We ran r2SCAN+rVV10 on the (001) surface of Pt$_2$Pd$_8$Sn (No. 12) (5.9 Å thick film) and found that its surface energy is 2.37 J m⁻².